Simulation summary

Q: What does optB88-vdW//rev-vdW-DF2 give for the transfer of one hydrogen atom from HCOOH* to the surface, leaving COOH*, on Ru(0001) initially covered with 1.3 Cp rings/nm² (1.59 nm² cell) (remark: the same calculation in rev-vdW-DF2 missed its lab check on clean surfaces' barriers; any barrier to entering the layer is left out)?
A: The apparent activation energy relative to the gas-phase reactant is -0.50 eV.